First-principles data

Ga₃P₂As [P3m1], with the lattice vectors of Al₃P₂As / GGA-PBEsol / lowest optical phonon at the zone centre (negative if imaginary): 62.00 cm⁻¹
GaSbSe₃, isolated sheet / SevenNet-l3i5 (machine-learned potential) / lowest optical phonon at the zone centre (negative if imaginary): -45.62 cm⁻¹
CdGeN2 [P3m1] / GGA-PBEsol / lowest optical phonon at the zone centre (negative if imaginary): 82.17 cm⁻¹
Na3As [P63/mmc] / SevenNet-l3i5 (machine-learned potential) / lowest optical phonon at the zone centre (negative if imaginary): 58.12 cm⁻¹
SnP3 [R-3m], +4.5% uniaxial strain along [0001], other dimensions held / PET-OMat-S (machine-learned potential) / lowest optical phonon at the zone centre (negative if imaginary): 71.29 cm⁻¹
cubic TiPbO₃, at p = 16 GPa / PET-OMat-S (machine-learned potential) / lowest optical phonon at the zone centre (negative if imaginary): -94.11 cm⁻¹
MoSi2-type Al₂Os, (001)-plane biaxial strain: -1.6% / GGA-PBE / lowest optical phonon at the zone centre (negative if imaginary): 253.5 cm⁻¹
TaScC₂ [R-3m], (0001)-plane biaxial strain: +0.8% / PET-OMAD-S (machine-learned potential) / lowest optical phonon at the zone centre (negative if imaginary): 188.6 cm⁻¹
TeSe₃ [P4/mmm], uniaxial strain ε = +0.8% along [001] / r²SCAN / lowest optical phonon at the zone centre (negative if imaginary): 62.61 cm⁻¹
Cd₂STe [P-4m2] / GGA-PBEsol / lowest optical phonon at the zone centre (negative if imaginary): 41.96 cm⁻¹
Dy2CF2 [P-3m1] / SevenNet-l3i5 (machine-learned potential) / lowest optical phonon at the zone centre (negative if imaginary): 91.51 cm⁻¹
SnHfO₄ [Cmmm], uniaxial strain ε = -1% along [001] / GGA-PBE / lowest optical phonon at the zone centre (negative if imaginary): 118.5 cm⁻¹
VTa₃O₁₀ [Amm2], [001]–[100] shear strain: +1.5% / GGA-PBEsol / lowest optical phonon at the zone centre (negative if imaginary): -97.76 cm⁻¹ / mean electronic relative permittivity: 4.685 / long-wavelength refractive index (mean over directions): 2.165
Ni₆FeCo [Fm-3m] / PET-OMat-S (machine-learned potential) / lowest optical phonon at the zone centre (negative if imaginary): 130.2 cm⁻¹
rhombohedral Sb [R-3m], +2.4% biaxial strain in the (0001) plane, other dimensions held / PET-OMat-S (machine-learned potential) / lowest optical phonon at the zone centre (negative if imaginary): 116.0 cm⁻¹
RuMoV₂ [Fm-3m], at p = 6 GPa / GGA-PBEsol / lowest optical phonon at the zone centre (negative if imaginary): 213.0 cm⁻¹